First-principles data

compound	system	functional	remark	result
InGaZnO4 in the amorphous state	O atom (bonded to 1 In, 1 Ga and 2 Zn; 2.68 Å from the defect) at interstitial H (charge +1; as a hydroxyl; nearest metals Zn at 2.3 Å, In at 2.5 Å, Zn at 2.6 Å, Ga at 2.6 Å and Zn at 2.8 Å)	LAK on r2SCAN geometries	such values missed their lab check; a learned potential made the glass	C_Q(¹⁷O) 1.20 MHz
amorphous oxide with a metal composition of In:Ga:Zn = 4:2:3	O atom (bonded to 2 In, 1 Ga and 1 Zn; 4.00 Å from the defect) at an O vacancy holding two H (charge +2; as one H on metal and a hydroxyl; the missing O was bonded to 3 In; nearest metals In at 2.1 Å, In at 2.5 Å, Zn at 2.8 Å, In at 2.9 Å and Zn at 3.4 Å)	HSE06 on r2SCAN geometries	such values missed their lab check; a learned potential made the glass	C_Q(¹⁷O) -2.82 MHz
amorphous oxide with a metal composition of In:Ga:Zn = 1:3:2	O atom (bonded to 1 In, 1 Ga and 1 Zn at 1.86 to 2.03 Å), quenched structure 1, no defects	r²SCAN	such values missed their lab check; a learned potential made the glass	C_Q(¹⁷O) 5.90 MHz; EFG asymmetry parameter η 0.40
a-SiO2 terminated by OH at an areal density of 4.1 nm⁻²	band of the torsion of OH bonded to Si (one mode per cell) at the reacting site after the step O-H* + Si(nPr)(OMe)3 → O-Si(nPr)(OMe)2* + MeOH, supercell cross-section 1.5 nm²	r2SCAN+rVV10	such values missed their lab check in r2SCAN+rVV10; one small patch, and a learned potential made the glass; the product may have lower forms; less sure, as it couples to atoms that were held	harmonic vibrational frequency 759 cm⁻¹; harmonic frequency ω of the deuterated analog (D for H) 548 cm⁻¹